We ran r2SCAN-D4/SMD//B3LYP-D4 on the oxidative attack of H₂O₂ on the Si–Si bond of the SiGe model cluster SiF₃-Si(GeH₃)₃ in aqueous solution (3 further explicit waters, etchant at 1 mol/L, multistep oxidation) (remark: this method missed its lab check) and found that its ΔGRC relative to isolated reactants (T = 25 °C) is 33.2 kJ/mol, its Gibbs free energy of the first transition state (Si-O bond formation and H transfer) relative to the separated reactants at 25 °C is 25.6 kJ/mol, its Gibbs free energy of the intermediate (adduct) relative to the separated reactants at 25 °C is 20.8 kJ/mol, its Gibbs energy of the second transition state relative to the separated reactants (2 Si-O bonds form, Si-Si breaks, O-O breaks and H transfer, 25 °C) is 13.2 kJ/mol and its free energy of the product complex with respect to the isolated reactants at 25 °C is -493.9 kJ/mol.
When a single Zn adatom on α-cristobalite SiO2(101) with 4.9 single silanols per nm² (unreacted with the surface) is calculated with r2SCAN+rVV10 (remark: this method missed its lab check), the −E_ads, relative to the free atom (positive for stable adsorption) is 0.16 eV.
When the 180° domain wall on (010) in polar orthorhombic (Pca21) HfO₂ (with the tetragonal pattern kept and the polar layers in register) is calculated with LDA on r2SCAN+rVV10 geometries (remark: not checked against measurements; may be far too low, as this method favours a form midway through the step), the coherent domain-wall motion barrier per step, with O kept in its cation tetrahedron is 60.1 mJ/m².
When orthorhombic Lu₂Ni₂In [Cmmm] (with the a axis shorter than b) is calculated with PBEsol (remark: not checked against measurements), the electron-phonon coupling constant λ is 0.255, the λtr (∥ a) is 0.259, the b-axis transport EPC constant is 0.242, the transport EPC constant λtr (c axis) is 0.299 and the ω_log is 12.2 meV.
When TiI₄(ads) on C54-TiSi₂(111) (Si-term., 5.9 I/nm² preadsorbed) (1.36 nm² cell) is calculated with r2SCAN+rVV10//rev-vdW-DF2 (remark: the same calculation in rev-vdW-DF2 missed its lab check on clean surfaces; the layer has a lower arrangement that the search missed), the adsorbate binding energy (negative = attractive) is -0.61 eV.
We ran r2SCAN+rVV10 on La-doped m-HfO₂ (P21/c), 6.25 cat% La, with 1.56% compensating O vacancies (clamped to the polar phase's (111) plane at +3% biaxial strain, in its own lowest orientation, one quasi-random Hf30La2O63 cell) and found that its volume per cation is 34.27 Å3 and its (σxx + σyy)/2 with z along the plane normal, tensile positive is 0.8 GPa.
We ran ωB97M-V//ωB97X-D3(BJ) on the reactant complex of the gas-phase ligand exchange SiH2(CH3)(N(CH3)2) + Al(CH3)3 → SiH(CH3)2(N(CH3)2) + AlH(CH3)2 (singlet) (remark: not checked against measurements) and found that its ΔH_298 with respect to the isolated reactants is -100.7 kJ/mol.
We ran r2SCAN+rVV10 on the reaction Al-N + H2 → Al-H + H-N of one molecule with one Al-N bond in non-crystalline Al₃O₃N (at one 1.89 Å bond picked as typical, with the attacked Al bonded to 1 O and 3 N, and the leaving N to 4 Al at angles of 82°, 88° and 114° to the bond) (remark: a learned potential made the glass; other bonds change too; rough, as the saddle's unstable mode wasn't resolved; the attacked bond doesn't fully break) and found that its ZPE correction to the TS energy (relative to the gas-phase molecule and the empty glass) is 0.15 eV.
We ran DD-RSH-CAM on Ag on Nb's site in ferroelectric LiNbO3 [R3c] (remark: less sure for a partly filled d or f shell) and found that its trap level Et − Ev (+4/+3) is 2.00 eV, its trap depth Ec − Et (+4/+3) is 4.20 eV, its trap level Et − Ev (+3/+1) is 2.24 eV, its trap depth Ec − Et (+3/+1) is 3.95 eV, its trap level Et − Ev (+1/-2) is 2.40 eV and its trap depth Ec − Et (+1/-2) is 3.79 eV.
When RhCl adsorbed on Si-terminated RhSi(011) (MnP type, axes b < a < c) carrying 3.8 preadsorbed Cl per nm² (1.58 nm² cell) is calculated with rev-vdW-DF2, the shortest Rh–Si bond length between adsorbate and surface is 2.21 angstrom, the nearest-neighbour distance from adsorbate Rh to surface Rh is 2.67 angstrom, the shortest Cl–Rh bond length between adsorbate and surface is 2.74 angstrom and the r(Rh–Cl) within the adsorbate is 2.29 angstrom.
When a freestanding 1.73 nm thick membrane with (100) surface orientation, made of tetragonal niobium monoarsenide (NbAs) [I4₁md] (10 atomic layers) is calculated with r2SCAN (remark: this method missed its lab check on elements' work functions; magnetic here, unlike the bulk, perhaps spuriously), the workfunction ϕ is 4.63 eV.
When a bilayer of WSiGeN4 (N-Si-N-W-N-Ge-N from the bottom) on MoSi2N4 sliding from AbBcBbA BcCaCcB to AbBcBbA CaAbAaC stacking (sites lettered from the bottom, anions in capitals, strained to a common lattice) is calculated with r2SCAN+rVV10 (remark: not checked against measurements), the unit-cell parameter is 2.917 angstrom, the equi-biaxial in-plane strain ε∥ in MoSi₂N₄ is 0.9 %, the biaxial strain of the WSiGeN4 (N-Si-N-W-N-Ge-N from the bottom) layer is -0.94 %, the magnitude of the electrostatic potential difference between the vacua on either side of a lone WSiGeN₄ layer on this lattice is 0.557 V, the shift in the vacuum electrostatic potential step, Δ(V_above − V_below) is -291.6 mV and the switchable 2D sheet polarization (half the size of the change in dipole per area normal to the plane) is 1.291 pC/m.